Formula, Symmetry, Case, Method, Remark, Result, measured
InCu2Pd2, No. 12, -, DFT (PBEsol), -, atomic volume 14.4 A^3/atom, -
Sn2HfSiO8, No. 119, "Ge at the Si position (GeSi), 1 of 4 replaced", WC, doubtful: it includes the strain energy of another functional's geometry, substitution energy E_sub 3.35 eV, -
Al4TeSe2S, P3m1, "I substituting for S, 1 in 4", rev-vdW-DF2, doubtful, total spin magnetic moment of the cell 0.125 Bohr magnetons; highest spin magnetic moment among all atomic sites 0.005 Bohr magnetons, -
TiTa3Co8, P-4m2, "Sn substituting for Ta (next to 12 Co and 4 Ta), 1 in 6", DFT (PBEsol), -, substitution energy E_sub 0.69 eV, -
Co2Lu2Y2Mg3, No. 10, -, HSE06 hybrid DFT, -, atomic volume 23.4 A^3/atom, -
Cu2MnSbS4, I-42m, "neutral Sb vacancy, 32-atom cell", r2SCAN meta-GGA, -, DOS near E_F (about ±0.4 eV) 0.400 states/eV per atom; spin polarization ratio near the Fermi energy 47.44 %; total spin magnetic moment of the cell 13.83 Bohr magnetons; highest spin magnetic moment among all atomic sites 4.140 Bohr magnetons, -
ordered Mg0.2Cd0.8O, -, "thin film exposing the (001) face, ~9 Å thick, outermost Cd replaced by Zn", DFT-LDA, -, valence band maximum below the vacuum level 5.99 eV, -
SbSeO, -, "S substituting for Sb in a sheet, 1 in 10", r2SCAN meta-GGA, doubtful, valence band maximum below the vacuum level 5.13 eV, -
Al2CuPd, No. 225, -, DFT (PBEsol), -, formation energy -0.56 eV per atom, -
GaIn2BiS6, No. 11, "(010) face, 3.8 Å slab", r2SCAN meta-GGA, -, conduction band minimum below the vacuum level 3.89 eV, -
Cu2GdSi2, No. 139, "(100) face, 5.9 Å slab", r2SCAN meta-GGA, -, net spin moment 1.51 μ_B/atom, -
ordered CaNi2P0.5As1.5, No. 115, "S at the P position (SP), 1 of 4 replaced", r2SCAN meta-GGA, -, DOS near E_F (about ±0.4 eV) 0.559 states/eV per atom, -
Au2NbZr5, No. 115, -, DFT (PBEsol), -, DOS near E_F (about ±0.4 eV) 0.902 states/eV per atom; alloy formation enthalpy from the Pm-3n parent compounds Nb3Au and Zr3Au -4.706 meV per atom, -
Sc2GeSe4, No. 160, "S at the Se position (SSe) (site 1 of 4), 1 of 16 replaced", r2SCAN meta-GGA, doubtful: it includes the strain energy of another functional's geometry, substitution energy E_sub 0.04 eV, -
NbPtPd4, Cmmm, "(100) surface, 7.8 Å film", HSE06 hybrid DFT, -, computed energy band gap 0.00 eV, -
ZnNa2PH, No. 11, "(100) face, 12.0 Å slab", HSE12, -, computed energy band gap 1.76 eV, -
PdLiH, No. 123, "neutral vacancy on the H sublattice (VH), simulation box of 48 atoms", HSE06 hybrid DFT, -, DOS near E_F (about ±0.4 eV) 0.109 states/eV per atom, -
BaSr2In3, P4/mmm, -, HSE12s, -, DOS near E_F (about ±0.2 eV) 0.571 states/eV per atom, -
GaSn2CuO4, No. 12, "neutral Cu-on-Sn antisite (CuSn), simulation box of 32 atoms", HSE06 hybrid DFT, -, computed energy of the lowest unoccupied state relative to the highest occupied state 1.260 eV; total spin magnetic moment of the cell 1 Bohr magnetons; highest spin magnetic moment among all atomic sites 0.705 Bohr magnetons, -
orthorhombic antimony selenide, -, -, HSE06@PBE, -, computed smallest valence-to-conduction band gap at the same k-point 1.282 eV, "smallest direct gap = 1.17 eV (orthorhombic, 298 K)"
MgCa5S6, No. 12, "(010) face, 17.7 Å slab", HSE12s, -, conduction band minimum below the vacuum level 1.61 eV, -
Ga4HgSb4Te, No. 160, "(11-20) face, 8.7 Å slab", DFT (PBEsol), -, conduction band minimum below the vacuum level 4.08 eV, -
MnCs2Cl6, No. 225, "(110) face, 7.2 Å slab", HSE06 hybrid DFT, -, valence band maximum below the vacuum level 7.71 eV, -
SrPdSi3, I4mm, "(100) surface, 10.7 Å film", HSE06 hybrid DFT, -, work function φ 3.74 eV, -